Simulation summary

formula, system, method, remark, "average O-La back-bond ICOHP before surface modification (bonds that stay intact, surface O that receives 1 added H) [eV]", mean ICOHP of remaining oxygen–lanthanum back bonds after the modification at surface O attached to 1 added H [eV]
reconstructed hydroxylated hexagonal La2O3(0001) with OH groups after adsorption of 3.3 HF/nm², surface unit cell of 1.20 nm², r2SCAN+rVV10, "a rebuilt layer, which a real surface needn't reach; from a provisional projection", -2.49, -1.72